Computed values

NH$_{3}$ adsorbed on Rh(111) with an O precoverage of 9.9 nm⁻², 1.01 nm² cell; rev-vdW-DF2 (remark: the layer rearranges into a higher form than its reference, and a lower one may exist; the search may have missed a lower arrangement of the layer); shortest N–Rh bond length between adsorbate and surface: 2.14 Å; intramolecular N–H bond length of the adsorbed species: 1.03 Å